compound  space group  system  method  remark  result
pseudomorphic Fe on V(110)  -  1 monolayer  r²SCAN+rVV10  the slab's magnetism may be an artefact  E_vac − EF 4.55 eV; minimum interatomic distance between the first monolayer and substrate V 2.45 angstrom; q_Bader per atom (first layer) -0.29 e; surface-layer spin moment per atom, magnitude, from Hirshfeld analysis 2.55 μ_B; top-layer d-band centroid relative to the Fermi energy -1.06 eV
pseudomorphic iron on a bare MgO (100) surface  -  2 ML film  r²SCAN+rVV10  -  E_vac − EF 3.59 eV; shortest adlayer–O(substrate) interatomic distance, first adlayer 2.08 angstrom; q_Bader per atom (first layer) -0.01 e; surface-layer spin moment per atom, magnitude, from Hirshfeld analysis 3.01 μ_B; top-layer d-band centroid relative to the Fermi energy -1.21 eV
Mo(110) (clean surface)  -  supercell area of 1.12 nm²  r²SCAN+rVV10  -  E_vac − EF 4.74 eV
adlayer of RuCp on Ru(10-15)  -  A = 1.69 nm²  rev-vdW-DF2  a forced packing, past saturation  Φ(θ = 4.7 nm⁻²) 4.38 eV; Bader net charge per adsorbed species (mean) at 4.7/nm² -0.12 e
one Rh atom on free-standing graphene with a single C vacancy, at 4% biaxial tension  -  where it lands, in a periodic sheet of 71 atoms  r²SCAN+rVV10  -  φ on the metal-atom side 4.31 eV
Ir (iridium)  Fm-3m, #225  free-standing [111] NW (diameter 1.22 nm), 55-atom repeat unit  r²SCAN  this method missed its lab check on elements' work functions  electron work function 4.94 eV
SiH(ads) on NiSi(111), mixed Ni–Si termination  -  A = 1.16 nm²  rev-vdW-DF2  lies above a mixture of thinner and denser layers in rev-vdW-DF2  Φ(θ = 3.5 nm⁻²) 4.53 eV; Bader net charge per adsorbed species (mean) at 3.5/nm² 0.03 e; Φ(θ = 5.2 nm⁻²) 4.62 eV; Bader net charge per adsorbed species (mean) at 5.2/nm² 0.08 e
CHC(ads) on TiN(100), mixed N–Ti termination  -  A = 1.07 nm²  rev-vdW-DF2  the surface itself rearranges  Φ(θ = 5.6 nm⁻²) 4.51 eV; Bader net charge per adsorbed species (mean) at 5.6/nm² -0.57 e; Φ(θ = 7.5 nm⁻²) 4.22 eV; Bader net charge per adsorbed species (mean) at 7.5/nm² -0.55 e; Φ(θ = 9.3 nm⁻²) 3.92 eV; Bader net charge per adsorbed species (mean) at 9.3/nm² -0.53 e